Simulation summary

| Crystal | Symmetry | System | Method | Result | observed |
|---|---|---|---|---|---|
| Ti$_{2}$HfC | Cmmm, no. 65 | - | DFT (PBEsol) | formation energy -0.47 eV/atom | - |
| Ga$_{4}$HgP$_{4}$S | R3m, no. 160 | - | DFT (r2SCAN) | lowest optical phonon at the zone centre (negative if imaginary) 28.28 cm⁻¹; mean lattice thermal conductivity at 300 K 8.529 W/(m K); lattice thermal conductivity across the c axis at 300 K 11.63 W/(m K); mean lattice thermal conductivity at 300 K with a single isotope of each element 8.926 W/(m K) | - |
| Co$_{2}$Ru$_{2}$YLaB$_{4}$ | C222, no. 21 | - | hybrid DFT (HSE06) | bulk modulus 134 GPa | - |
| Zn$_{2}$CdS$_{3}$ | Cc, no. 9 | pressure: 8 GPa | hybrid DFT (HSE06) | theoretical band gap 3.12 eV | - |
| In$_{2}$ScYN$_{4}$ | P4/mmm, no. 123 | +2.4% biaxial strain parallel to (001) | MS-PBEl | energy relative to the unstrained cell 11.94 meV/atom; mean in-plane stress, positive in tension 6.460 GPa | - |
| SnAu$_{5}$ | C2/m, no. 12 | - | DFT (r2SCAN) | density 16.58 g/cm³; mean distance to the nearest neighbour 2.936 Å; lattice constant a 5.129 Å; lattice constant b 8.847 Å; lattice constant c 5.133 Å; β of the conventional cell 108.4 ° | SnAu5 (ζ', hcp, R32): density 17.08 g/cm³ |
| Mo$_{2}$SiC | Imm2, no. 44 | - | OFR2 | formation energy 0.05 eV/atom | - |
| AgAuCaLa | F$\bar{4}$3m, no. 216 | - | DFT (r2SCAN) | density 7.843 g/cm³; mean distance to the nearest neighbour 3.216 Å; lattice constant a 7.428 Å; mean distance from the La site to its 8 nearest neighbours 3.216 Å | - |